{"compound": "Sn₂PtS₄Se₂", "system": "neutral point defect V_Se (next to 1 Pt and 2 Sn) in a sheet, 27-atom supercell, elemental reference states", "method": "SCAN+rVV10", "remark": "doubtful: it includes the strain energy of another functional's geometry", "formation energy [eV]": 1.82}